{"formula": "AuInSn", "sg": "P42/mmc", "xc": "DFT (r2SCAN)", "zz component of the Au electric-field-gradient tensor in its principal axis system [×10²¹ V/m²]": 1.34, "EFG asymmetry parameter η at the Au site": 0.01, "Au quadrupolar coupling constant C_Q (absolute value) [MHz]": 17.8, "highest nuclear quadrupole resonance frequency of gold [MHz]": 8.89}